Q: What does r2SCAN+rVV10 give for CsLiSnAs2 (C2/m)?
A: The average volume per atom is 30.4 Å^3/atom.

Task: estimate the r²SCAN result for Y2Ru2Sn2C (yttrium ruthenium tin carbide) (C2/m).
Answer: interband ε2 at 0.5 eV 38, interband ε2 at 0.75 eV 32, interband ε2 at 1 eV 26, interband ε2 at 1.25 eV 18, interband ε2 at 1.5 eV 16 and interband ε2 at 2 eV 14

Q: What does r2SCAN+rVV10 give for C16H20CaO12P2 (P-1)?
A: The average Bader volume per Ca atom is 11.9 Å^3, the average Bader volume per H atom is 4.5 Å^3, the average Bader volume per C atom is 10.0 Å^3, the average Bader volume per P atom is 3.5 Å^3 and the average Bader volume per O atom is 17.3 Å^3.

Task: estimate the r2SCAN+rVV10 result for Ag2GeTe2S (Cmc21).
Answer: effective electron mass in the c direction 0.076 m0, electron effective mass along [010] 0.15 m0 and electron mass parallel to the a-axis 0.18 m0

Q: What does r²SCAN give for Y2NiAg intermetallic (P4/mmm)?
A: The interband ε2 at 0.5 eV is 30, the interband ε2 at 0.75 eV is 20, the interband ε2 at 1 eV is 18, the interband ε2 at 1.25 eV is 12, the interband ε2 at 1.5 eV is 9.4 and the interband ε2 at 2 eV is 8.4.

Task: estimate the r2SCAN+rVV10 result for PtPuBr6 (platinum plutonium bromide) (C2/m).
Answer: n-type DOS effective mass 9.0 m0, electron effective density of states (Nc) at 300 K 6.8e+20 cm^-3, energy offset of the next same-spin conduction band 0.10 eV, hole effective mass 1.9 m0, valence-band density-of-states effective mass 13 m0 and effective density of states at the valence band edge at 300 K 1.1e+21 cm^-3

Q: What does r2SCAN+U give for Mg2CrV3O8 (magnesium chromium vanadium oxide) (R-3)?
A: The modulus of rigidity (G) is 70.6 GPa, the Young's modulus is 187 GPa, the Poisson's ratio is 0.33, the mass per unit volume is 4.26 g/cm³, the incompressibility K is 180 GPa and the universal anisotropy index (5G_V/GR + KV/KR − 6) is 0.41.

Task: estimate the r2SCAN+rVV10 result for ordered HgTe0.75Se0.25 (Pmn2_1).
Answer: Hg-5d N(EF) per eV per Hg atom 0.001, Te-5s N(EF) per eV per Te atom 0.00, Te-5p N(EF) per eV per Te atom 0.009 and Se-4p N(EF) per eV per Se atom 0.007

Task: estimate the r²SCAN result for VFeRuAl intermetallic (F-43m).
Answer: interband ε2 at 0.5 eV 0.44, interband ε2 at 0.75 eV 1.8, interband ε2 at 1 eV 6.2, interband ε2 at 1.25 eV 14, interband ε2 at 1.5 eV 24 and interband ε2 at 2 eV 59

Q: What does r²SCAN give for 119Sn Mössbauer spectroscopy of Ir3PdSn4 intermetallic (P2/m)?
A: The average isomer shift relative to CaSnO3 or SnO2 is 1.69 mm/s.

Task: estimate the r2SCAN+rVV10 result for C36H34N2NiO6 (P-1).
Answer: Vzz at the N nucleus -6.98 ×10²¹ V/m², electric field gradient asymmetry η at the nitrogen nucleus 0.10, magnitude of the N quadrupole coupling constant 3.45 MHz, highest-frequency N NQR line 2.67 MHz, Vzz at the Ni nucleus 3.48 ×10²¹ V/m² and electric field gradient asymmetry η at the nickel nucleus 0.83

Q: What does r2SCAN+rVV10 shifted to the HSE06 gap give for CsCuInBr6 (P1)?
A: The refractive index (589 nm, 29° from c) is 1.75, the index of refraction at 34° to the a-axis for a wavelength of 589 nm is 2.25 and the refractive index for 589 nm light polarised at an angle of 29° to the b-axis is 2.41.